DFT results

r2SCAN+rVV10 run on α-cristobalite SiO2(101) with 4.9 single silanols per nm², band of the Si-O stretch of OH bonded to La and Si (mixed with the motion of the slab's own bonds; the higher in wavenumber of 2 such; one mode per cell) at the reacting site after the step La-O-H* + HfCl4 → La-O-HfCl3* + HCl (earlier: LaCp3 binds at O-H and loses Cp as CpH, then H2O replaces the grafted group's Cp with OH, releasing CpH (twice)), 1.6 nm² cell (remark: such values missed their lab check in r2SCAN+rVV10; the product may have lower forms) finished: wave number (harmonic) = 946 cm^-1, harmonic wavenumber with deuterium substituted for hydrogen = 931 cm^-1
rev-vdW-DF2 run on hydroxylated monoclinic HfO2(001), with 7.6 bridging OH per nm², band of the bend of OH bonded to three Hf (mixed with the bend of OH bonded to two Hf; the lower in wavenumber of 2 such; one mode per cell) at the reacting site before the step O-H* + O-HfCl3* → (O)2HfCl2* + HCl (earlier: HfCl4 binds at O-H and loses Cl as HCl; one surface proton had also moved), 1.1 nm² cell (remark: such values missed their lab check in r2SCAN+rVV10; less sure, as it couples to atoms that were held) finished: wave number (harmonic) = 594 cm^-1